Calculated properties

Ba₃Sc₂Cr₂Si₂O₅ (I4/mmm), double counting: following, bands: r2scan, kelvin: 600 / r2SCAN+DMFT at 600 K, paramagnetic / DMFT spectral gap in the paramagnetic state: 0.0 eV / largest long-time local moment (z component, paramagnetic DMFT): 3.03 μB / max. local √⟨m_z²⟩ (DMFT): 3.43 μB